Q: What does r²SCAN give for Ga on Ti's site in TiAl3 (I4/mmm) (remark: not checked against measurements)?
A: The Ga impurity formation energy, referenced to bulk Ga and bulk Ti is 2.68 eV.

Task: estimate the r²SCAN on r²SCAN+rVV10 geometries result for one Kr atom in amorphous hydrogenated carbon (a-C:H) containing 36 at.% hydrogen (C96H54 model) (guest in the most stable position of one cell, its centre 2.65 Å from the nearest atom of the empty glass, nearest guest–host pair Kr–H at 2.71 Å) (remark: not checked against measurements; the glass is a bond-switching model).
Answer: solution energy (relative to the free gas, negative if bound) 0.02 eV

Task: estimate the HSE06 on r²SCAN geometries result for an Al atom inserted into amorphous SiO2 (q = 0, ensemble mean over amorphous models, lowest-energy site in each) (remark: not checked against measurements; a learned potential made the glass).
Answer: solution energy with a gas-phase Al atom as reference -1.76 eV

Q: What does r²SCAN+rVV10 give for one H2 molecule in amorphous silicon oxycarbide with 9% C and no H (modelled as Si42C10O64) (at one cell's lowest site, centred 3 Å from the nearest atom of the undisturbed glass, closest contacts H to O 2.71 Å and H to O 2.80 Å) (remark: not checked against measurements; the glass is a bond-switching model)?
A: The solution energy (relative to the free gas, negative if bound) is -0.14 eV and the change in zero-point energy on dissolution is 0.06 eV.

Q: What does HSE06 on r²SCAN geometries give for an added La atom in a-SiN:H (H content 20 at.%) (q = +2, E_F = E_g/2 above the VBM, average of the lowest-energy sites of all cells) (remark: not checked against measurements; the glass is a bond-switching model; charge or spin leaves the guest in some cells; the guest binds to a flaw of the glass in some cells; this method may prefer other sites)?
A: The solution energy with a gas-phase La atom as reference is -4.88 eV.

Q: What does PBEsol on r²SCAN geometries give for an Au atom inserted into amorphous As2Se3 (q = +3, E_F = E_g/2 above the VBM, average of the lowest-energy sites of all cells) (remark: not checked against measurements; a learned potential made the glass; the guest binds to a flaw of the glass in some cells)?
A: The insertion energy relative to bulk Au is 1.78 eV and the solution energy with a gas-phase Au atom as reference is -1.95 eV.

Task: estimate the r²SCAN+rVV10 on r²SCAN geometries result for an extra Ca atom in organosilicate glass (SiCOH) with one methyl group to each Si (charge +2, Fermi level at mid-gap, mean over cells' lowest sites) (remark: not checked against measurements; the glass is a bond-switching model).
Answer: insertion energy relative to bulk Ca -0.97 eV and solution energy with a gas-phase Ca atom as reference -3.21 eV

Task: estimate the RPBE on r²SCAN geometries result for an Si atom inserted into amorphous Ta4N (initial guess: largest voids, structure relaxed, mean across sites) (remark: not checked against measurements; a learned potential made the glass).
Answer: insertion energy relative to bulk Si -1.25 eV

Task: estimate the r²SCAN+rVV10 on rescaled r²SCAN geometries result for O bound to the C vacancy in tantalum(IV) carbide (TaC) (#225) (C vacancy creation plus O insertion beside 6 Ta, chemical potentials set by O2 gas and pure carbon) (remark: not checked against measurements).
Answer: solution energy E_sol excluding zero-point energy -2.54 eV and solution energy with zero-point vibrational energy (ZPVE) evaluated at the r2SCAN level -2.53 eV

Q: What does r²SCAN give for Al at a substitutional site (Al_Cu) in copper (Cu) (#225) (remark: not checked against measurements)?
A: The E_sol(Al) vs. bulk Al is -0.73 eV.

Q: What does PBEsol on rescaled r²SCAN geometries give for the O interstitial (O_i) in aluminium (Al) (#225) (ground-state site, O–Al coordination number 4, oxygen uptake from H2O with H2 evolution) (remark: the same calculation in r2SCAN missed its lab check on heats of solution)?
A: The solution energy E_sol excluding zero-point energy is -0.83 eV and the solution energy with zero-point vibrational energy (ZPVE) evaluated at the r2SCAN level is -1.04 eV.

Task: estimate the PBEsol on rescaled r²SCAN geometries result for the H interstitial (H_i) in vanadium(IV) carbide (VC) (#225) (energetically preferred site, H with 1 neighboring C, referenced to H2 gas) (remark: not checked against measurements; run without spin, though r2SCAN would give the crystal moments).
Answer: solution energy E_sol excluding zero-point energy 1.52 eV and solution energy with zero-point vibrational energy (ZPVE) evaluated at the r2SCAN level 1.67 eV

Task: estimate the PBEsol on r²SCAN geometries result for Ru interstitial in amorphous SiOCN with an H content of 11% (q = 0, ensemble mean over amorphous models, lowest-energy site in each) (remark: not checked against measurements; the glass is a bond-switching model; this method may prefer other sites).
Answer: insertion energy relative to bulk Ru 3.33 eV and solution energy with a gas-phase Ru atom as reference -4.44 eV

Q: What does RPBE on r²SCAN geometries give for Pd replacing Sc (Pd_Sc) in scandium trialuminide (Al3Sc) (#221) (remark: not checked against measurements)?
A: The Pd impurity formation energy, referenced to bulk Pd and bulk Sc is 1.00 eV.

Task: estimate the r²SCAN result for F bound to the Al vacancy in trinickel aluminide (Ni3Al) (#221) (1 Al and 2 Ni neighbouring F, after migration of one Ni from its own sublattice to that of Al, energy to create the vacancy included, F supplied by F2 gas, Al removed to a pure Al reservoir) (remark: not checked against measurements; run without spin, though r2SCAN would give the crystal moments).
Answer: solution energy E_sol excluding zero-point energy 2.18 eV and solution energy E_sol including zero-point energy 2.19 eV

Task: estimate the r²SCAN result for an Co atom inserted into amorphous Si3N4 (q = -1, E_F = E_g/2 above the VBM, average of the lowest-energy sites of all cells) (remark: not checked against measurements; a learned potential made the glass; the guest binds to a flaw of the glass in some cells).
Answer: insertion energy relative to bulk Co 1.63 eV and solution energy with a gas-phase Co atom as reference -2.99 eV

Q: What does r²SCAN give for an extra Ru atom in amorphous MgSiO3 (charge +1, Fermi level at mid-gap, mean over cells' lowest sites) (remark: not checked against measurements; a learned potential made the glass; the glass settled further in some cells)?
A: The insertion energy relative to bulk Ru is 3.56 eV and the solution energy with a gas-phase Ru atom as reference is -2.71 eV.

Task: estimate the r²SCAN on r²SCAN+rVV10 geometries result for one He atom in amorphous organosilicate dielectric (SiCOH) averaging 0.33 methyl groups per silicon atom (simulated as Si30C10O55H30) (guest in the most stable position of one cell, its centre 2.98 Å from the nearest atom of the empty glass, nearest guest–host pair He–O at 2.99 Å) (remark: not checked against measurements; the glass is a bond-switching model).
Answer: solution energy (relative to the free gas, negative if bound) 0.00 eV

Q: What does r²SCAN give for Ru replacing W (Ru_W) in tungsten silicide (WSi2) (#139) (remark: not checked against measurements; may not be converged with the cell's size)?
A: The Ru impurity formation energy, referenced to bulk Ru and bulk W is 0.38 eV.

Task: estimate the rev-vdW-DF2 on r²SCAN+rVV10 geometries result for one He atom in non-crystalline SiO2 (guest in the most stable position of one cell, its centre 3.23 Å from the nearest atom of the empty glass, nearest guest–host pair He–O at 3.23 Å) (remark: not checked against measurements; a learned potential made the glass).
Answer: solution energy (relative to the free gas, negative if bound) -0.06 eV

Task: estimate the DD-PBE0 on r²SCAN geometries result for an added Rh atom in a-SiN:H (H content 20 at.%) (q = -1, E_F = E_g/2 above the VBM, average of the lowest-energy sites of all cells) (remark: not checked against measurements; the glass is a bond-switching model; the glass settled further in some cells).
Answer: solution energy with a gas-phase Rh atom as reference -3.07 eV

Q: What does PBEsol on r²SCAN geometries give for Na replacing Ni (Na_Ni) in nickel monosilicide (NiSi) (#62) (rich limits from the elemental reference phases or the onset of spontaneous vacancy formation, neglecting secondary compound phases) (remark: not checked against measurements)?
A: The dissolution energy of Na from bulk Na (Ni-rich) is 4.42 eV and the dissolution energy of Na from bulk Na (Si-rich) is 3.24 eV.

Q: What does RPBE on r²SCAN geometries give for an Ir atom inserted into amorphous Ta4N5 (initial guess: largest voids, structure relaxed, mean across sites) (remark: not checked against measurements; a learned potential made the glass; the glass settled further at some sites)?
A: The insertion energy relative to bulk Ir is 1.02 eV.

Task: estimate the optB86b-vdW on r²SCAN geometries result for Si on Rh's site in Rh (Fm-3m) (remark: not checked against measurements).
Answer: E_sol(Si) vs. bulk Si -1.27 eV